Task: estimate the r2SCAN+rVV10 result for dimethylbis(methylcyclopentadienyl)hafnium adsorbed on a full inhibitor layer of bis(dimethylamino)dimethylsilane (bound by SiMe2(NMe2)2 + H* → SiC4H12N* + C2H7N; 1.7 per nm²) on amorphous HfO2 with 6.7 OH per nm² (1.19 nm² cell) (remark: not checked against measurements; crowded by its periodic images; one patch of a glass that a learned potential made).
Answer: non-dissociative adsorption energy (negative if bound) -0.67 eV

Task: estimate the HSE06 result for interstitial H near the interface of amorphous HfO2 on amorphous InGaZnO4 (1.9 Å into the amorphous InGaZnO4 from interface 1, bonded to 1 O at charge +1, bonded to 1 O at charge -1) (remark: one site in one model; shallow levels aren't counted; its depth differs with its charge).
Answer: stable charge state across the a-InGaZnO4 band gap 1 e

Q: What does r2SCAN+rVV10 give for a 4-atom Cu cluster on Ru(0001), with a full layer of H in fcc hollows (energetically best mounded or standing shape)?
A: The shortest Cu-Cu distance in the cluster is 2.36 angstrom, the d_min to surface H is 1.86 angstrom, the sum of the Bader charges of the cluster atoms is 0.69 e, the net spin magnetization of the cluster by Hirshfeld partitioning is 0.0 μ_B and the E_adh, frozen free-cluster reference (positive = bound) is 6.93 eV.

Q: What does HSE06 on r2SCAN+rVV10 geometries give for a free-standing (100) film of 3 cation layers cut from body-centred tetragonal (P42/mnm) AlN (indices based on a 5.3 × 5.3 × 3.1 Å unit cell, bare surfaces) (remark: not checked against measurements; the k-mesh can miss a band edge)?
A: The electron affinity from the bulk CBM, averaged over both surfaces is 1.31 eV.

Q: What does r2SCAN ΔSCF on r2SCAN+rVV10 geometries give for a C atom (bonded to 3 H and C) of intact adsorbed EtSH on bare C54-TiSi2(001) (coverage 0.64 per nm²) (remark: not checked against measurements; the thin slab distorts; the surface is metastable, as it has a lower form; the hole is probably overscreened in this small cell; a charge-transfer final state, so the main line may lie higher)?
A: The core-level C 1s binding-energy shift (relative to C bonded to 3 H and C in gaseous EtSH, after adding the adsorbate-free surface's work function) is -0.81 eV and the final-state (screening) part of the C 1s shift (relative to C bonded to 3 H and C in gaseous EtSH, after adding the adsorbate-free surface's work function) is -1.48 eV.

Task: estimate the r2SCAN result for a-InGaZnO4 with interstitial H (+1 charge state, Ga–OH–In hydroxyl, d(Ga–O) = 1.84 Å, d(In–O) = 2.12 Å, d(H···O) = 1.44 Å to the next O) (remark: a learned potential made the glass; this method's wavenumbers just missed their lab check).
Answer: harmonic ν(O-H) 2309 1/cm, bond length d(O-H) 1.040 angstrom and Bader charge of the hydrogen atom 0.64 e

Task: estimate the DLPNO-CCSD(T)/CBS//B3LYP-D4 plus ωB97M-V/SMD solvation with no outer waters result for the displacement of 2 H2O from [Cd(H2O)7]²⁺(aq) by C3H3N2⁻(aq) to form [Cd(C3H3N2)(H2O)5]⁺(aq) (ligand, in any protonation state: pyrazole) (remark: the same calculation in ωB97M-V/SMD missed its lab check; the method's mean absolute error on like measurements is 9.5 log units).
Answer: log₁₀ K_bind (25 °C) 13.5

Q: What does CCSD(T)//ωB97X-D3(BJ) give for the gas-phase dissociative ionization e⁻ + 4-NCC6H4NH2 → C7H5N2 (SMILES N#Cc1ccc([NH])cc1) + H⁺ + 2 e⁻ (parent molecule: 4-aminobenzonitrile)?
A: The thermodynamic threshold energy at 0 K is 17.57 eV.

Task: estimate the r2SCAN+rVV10 result for the reaction O-H* + MoO2Cl2 → O-MoO2Cl* + HCl at a full inhibitor layer of aniline (bound by aniline + OH* → C6H6N* + H2O; 2.3 per nm²) on hydroxylated monoclinic ZrO2(-111), with 4.5 bridging OH per nm² (1.33 nm² cell) (remark: not checked against measurements; from a constrained structure, not a true saddle; the products lie above the transition state).
Answer: ETS − E(separated reactants) -0.55 eV and change in transition-state energy on inhibition, inhibited minus uninhibited, most favourable site on each surface 1.62 eV

Q: What does optB88-vdW//r2SCAN+rVV10 give for the reaction O-H* + Hf(NMe2)4 → O-Hf(NMe2)3* + HNMe2 (Hf(NMe2)4 = tetrakis(dimethylamido)hafnium) at a full inhibitor layer of (dimethylamino)trimethylsilane (bound by SiMe3(NMe2) + H* → SiC3H9* + C2H7N; 2.7 per nm²), less one molecule per cell, on amorphous WO3 with 4.1 OH per nm² (a model of tungsten's native oxide) (1.46 nm² cell) (remark: not checked against measurements; may be too low, as electrons probably enter the slab's coarsely sampled conduction band; one patch of a glass that a learned potential made; the top may be a constrained point on the way into the layer)?
A: The ETS − E(separated reactants) is 0.20 eV and the change in transition-state energy on inhibition, inhibited minus uninhibited, most favourable site on each surface is 1.66 eV.

Task: estimate the CCSD(T)//ωB97X-D3(BJ) result for the gas-phase dissociative ionization e⁻ + TiEtCl3 → TiEtCl2⁺ + Cl + 2 e⁻ (remark: not checked against measurements; some of this molecule's thresholds have a large triples correction).
Answer: thermodynamic threshold energy at 0 K 11.87 eV

Q: What does ωB97M-V//ωB97X-D3(BJ) (ωB97X-V for some structures) give for the gas-phase silylation WCl5 + SiHCl3 → W(SiCl3)Cl4 + HCl?
A: The transmission coefficient κ (Eckart tunneling, highest TS, 100 °C) is 1.7, the transmission coefficient κ (Eckart tunneling, highest TS, 200 °C) is 1.4, the transmission coefficient κ (Eckart tunneling, highest TS, 300 °C) is 1.2 and the transmission coefficient κ (Eckart tunneling, highest TS, 400 °C) is 1.2.

Q: What does RPBE//r2SCAN+rVV10 give for the etch step (*Ge)(*Si)(*SiCl)GeCl + HCl(g) → (*Si)(*SiCl)GeCl2 + *GeH (HCl breaking the Ge-Ge back bond) on (2×1)-reconstructed Si0.5Ge0.5(100) surface with each dimer atom terminated by one chlorine atom (at the Ge that starts bonded to Cl at 2.16, Si at 2.40, Si at 2.47 and Ge at 2.44 Å, whose 2.44 Å bond breaks, 1.22 nm² cell) (remark: not checked against measurements; one random arrangement of the alloy)?
A: The reactant adsorption energy (negative if bound) is 0.07 eV and the energy of reaction (infinitely separated reactants to product) is 1.34 eV.

Task: estimate the RPBE//rev-vdW-DF2 result for the NO adlayer on the Mo/Si-terminated (110) surface of tetragonal MoSi2 (lateral cell area: 1.25 nm²) (remark: not checked against measurements; at best metastable in rev-vdW-DF2).
Answer: coverage-averaged adsorption energy at 0.8/nm², per adsorbate, negative when stable -2.31 eV and coverage-averaged adsorption energy at 6.4/nm², per adsorbate, negative when stable -2.00 eV

Q: What does HSE06 give for silicon at an interstitial site in 2H-MoS2 (remark: a lower state may be missing; this method missed its lab check on levels)?
A: The ZPL energy for hole capture by the +1 charge state is 0.82 eV, the lattice relaxation energy for hole capture by the +1 charge state is 0.04 eV, the emission peak energy for radiative hole capture in charge state +1 is 0.78 eV and the FWHM at room temperature of the luminescence from hole capture by a centre of charge +1 is 0.10 eV.

Q: What does r2SCAN give for the Ru_Cu-O_i pair in Cu (Fm-3m) (2.00 Å pair in a 108-site cell, 4 host atoms common to both first shells, O–Cu coordination number 5) (remark: not checked against measurements)?
A: The binding energy (positive for attraction) is 0.023 eV.

Task: estimate the PBEsol on HSE06 geometries result for a Si dangling bond (backed by two Si and one O) with added F (charge 0; 0.2 Å into the Si from the Si/SiO2 interface at the channel's upper face; nearest its centre are F at 0.8 Å, Si at 0.8 Å and O at 2.1 Å) in a stack of Si(001)/SiO2/HfO2 stack (remark: atoms' shifts narrowly missed their lab check; one small model of the interface).
Answer: initial-state contribution to the defect-induced Si 2p binding-energy shift of an atom 3.4 Å from the defect's center -0.05 eV, initial-state contribution to the defect-induced O 1s binding-energy shift of an atom 3.5 Å from the defect's center -0.01 eV, defect-induced initial-state Si 2p binding-energy shift for one atom 3.7 Å from the defect center (3rd highest value among 3 site types at that distance) -0.04 eV, defect-induced initial-state Si 2p binding-energy shift for one atom 3.7 Å from the defect center (2nd highest value among 3 site types at that distance) 0.03 eV, initial-state Si 2p core-level shift (CLS) in binding energy due to the defect for a single atom at 3.7 Å from its centre (highest in value of 3 inequivalent sites there) 0.09 eV and average initial-state O 1s BE shift due to the defect for 2 atoms 3.8 Å from its center -0.03 eV

Q: What does optB88-vdW//rev-vdW-DF2 give for the surface step CH3CH2OH* + Cl* → CH3CH2O* + HCl* on the (0001) face of cobalt (remark: not checked against measurements)?
A: The ΔrE for separately adsorbed species is 0.95 eV.

Task: estimate the rev-vdW-DF2 result for a MoS2/WS2/MoS2 trilayer with AbA BcB CaC stacking (bottom to top) (stacking notation starts at the bottom, capitals mark anions, common in-plane lattice imposed on the layers) (remark: not checked against measurements).
Answer: lattice parameter a 3.166 angstrom, interlayer binding energy Eb per interface 22.46 meV/Å^2, potential step (top vacuum minus bottom vacuum) -123.3 mV and OOP 2D polarization (positive when pointing up) -1.092 pC/m

Q: What does r2SCAN give for a Zn atom (neighbours O at 1.95, 2.01, 2.04 and 2.05 Å; nearest metal Zn at 2.78 Å; 2.26 Å from the defect) at an O vacancy holding one H (charge 0; as H on metal; the missing O was bonded to 1 In and 2 Zn; nearest metals In at 1.7 Å, Zn at 2.2 Å, Zn at 2.5 Å, Zn at 2.6 Å and Zn at 3.1 Å) in a-InZnO (In:Zn = 1:5) (remark: not checked against measurements; a learned potential made the glass; the isotropic part lacks core polarization; this form is never the stable one in HSE06)?
A: The isotropic ⁶⁷Zn hyperfine coupling constant is -4.3 MHz, the ⁶⁷Zn hyperfine coupling Axx (smallest-magnitude principal value) is -4.0 MHz, the principal ⁶⁷Zn hyperfine coupling constant of intermediate magnitude is -4.1 MHz and the largest-magnitude ⁶⁷Zn A-tensor principal component is -4.8 MHz.

Task: estimate the PBEsol ΔSCF on r2SCAN+rVV10 geometries result for a surface O atom (bonded to 3 Ti, and to Hf of the adsorbate; 1.2 Å below the adsorbate-free surface's top heavy atom; one of 2 alike) beside the adsorbed product of the step HfCl3* → HfCl2* + Cl* (earlier: HfCl4 dissociates at its bond to Cl) on bare anatase TiO2(101) (coverage 0.86 per nm²) (remark: its lab check passed, but had no case like this; the product may have lower forms).
Answer: O 1s core ionization energy (relative to the vacuum level of the surface with no adsorbate, calibrated using one experimental peak) 535.92 eV and O 1s core-level shift with respect to the substrate line 0.25 eV

Task: estimate the LAK on r2SCAN geometries result for an O atom (bonded to 1 Ga and 2 Zn at 1.81 to 1.93 Å) in amorphous In-Ga-Zn-O (In:Ga:Zn = 1:1:2) (defect-free, melt-quenched sample 6) (remark: such values missed their lab check; a learned potential made the glass).
Answer: ¹⁷O quadrupole coupling C_Q (eQV_zz/h) 3.92 MHz

Task: estimate the RPBE on r2SCAN geometries result for the γ-line for a rigid shift of 1/3[2-1-10] on the (01-12) plane of AuSn (P63/mmc) (interplanar spacing 1.50 Å at the slip plane) (remark: not checked against measurements).
Answer: unstable SFE with out-of-plane relaxation only 425 mJ/m²

Task: estimate the harmonic transition-state theory on RPBE//rev-vdW-DF2 result for TiHF3(a) → TiF3(a) + H(a) on the Al-terminated (110) face of Al3Ti.
Answer: 200 °C forward rate constant, log10(k/s⁻¹) 5.3, 300 °C forward rate constant, log10(k/s⁻¹) 6.8, 400 °C forward rate constant, log10(k/s⁻¹) 7.8 and lg(k_rev/s⁻¹) at 300 °C, site-normalised, unit coverages 10.9

Task: estimate the ωB97M-V//ωB97X-D3(BJ) result for the gas-phase dissociative ionization e⁻ + BF3(PMe3) → BF2(PMe3)⁺ + F + 2 e⁻ (remark: not checked against measurements).
Answer: thermodynamic threshold energy at 0 K 11.76 eV

Task: estimate the HSE06-D3(BJ)//r2SCAN+rVV10 result for (2,4-dimethylpentadienyl)(ethylcyclopentadienyl)ruthenium adsorbed on a full inhibitor layer of (dimethylamino)trimethylsilane (bound by SiMe3(NMe2) + H* → SiC3H9* + C2H7N; 2.8 per nm²), less one molecule per cell, on a-SiO2 (4.1 OH/nm²) (slab cell with a surface area of 1.45 nm²) (remark: not checked against measurements; one patch of a glass that a learned potential made; the slab has a lower form).
Answer: non-dissociative adsorption energy (negative if bound) -0.86 eV

Task: estimate the HSE06 result for oxygen at an interstitial site in wurtzite GaN (net magnetization 1 μB (q = -1), 0 μB (q = -2), metastable geometry for q = -2) (remark: one charge is never the lowest (negative U); such barriers missed their lab check, and real ones can be far lower).
Answer: classical activation energy for electron capture at charge -1, from the CC diagram 0.10 eV, Marcus barrier for electron capture in charge state -1 0.08 eV and Marcus barrier for valence-band hole capture by the -2 charge state 0.32 eV

Q: What does PBEsol ΔSCF on HSE06 geometries give for a Ga atom (bonded to 5 O at 1.82 to 1.99 Å; 2.0 Å into the β-Ga2O3 from the interface) in a stack of amorphous SiO2 on β-Ga2O3(001) (remark: atoms' shifts narrowly missed their lab check; one small model of the interface)?
A: The Ga 2p core-level shift relative to the mean binding energy inside the β-Ga2O3 is 0.69 eV, the initial-state part of the Ga 2p shift (relative to the mean line inside the β-Ga2O3) is 0.60 eV and the final-state (screening) part of the Ga 2p shift (relative to the mean line inside the β-Ga2O3) is 0.09 eV.

Q: What does HSE06-D3//r2SCAN+rVV10 give for MoO2Cl2 on the fluorinated (111) surface of bixbyite Y2O3 carrying 3.1 bridging F atoms per nm² (coverage 0.52 per nm², reacted: split into MoO2Cl (on O and Y) and Cl (on Y), 1 Mo-Cl bond opened) (remark: not checked against measurements; other products may be lower)?
A: The adsorption energy with surface reaction, referenced to the gas-phase molecule (exothermic negative) is -3.17 eV.

Task: estimate the r2SCAN+rVV10 result for the reaction Zn(NMe3)* + 2 F* → Zn vacancy + ZnF2(NMe3)(g) at a top Zn atom (originally bonded to 4 F and 1 O) on fluorinated wz-ZnO(10-10), 11.9 F nm⁻² (A = 1.34 nm² per surface cell) (remark: not checked against measurements; a state may be metastable; the surface is metastable, as it has a lower form).
Answer: etch product desorption energy 2.88 eV

Task: estimate the B2GP-PLYP-D3(BJ)//ωB97X-D3(BJ) result for the gas-phase electron-impact dissociative ionization e + CHF2CF2CH2F → CHF2CF2CHF⁺ + H + 2e (parent molecule: 1,1,2,2,3-pentafluoropropane) (remark: this method's mean absolute error is over its lab check's limit).
Answer: thermodynamic threshold energy at 0 K 13.47 eV

Task: estimate the r2SCAN-D4//ωB97X-D3(BJ) result for the gas-phase ion-pair formation e⁻ + AlH2(hmds) → AlH2⁺ + hmds⁻ + e⁻ (hmds: bis(trimethylsilyl)amido) (remark: not checked against measurements).
Answer: thermodynamic threshold energy at 0 K 9.32 eV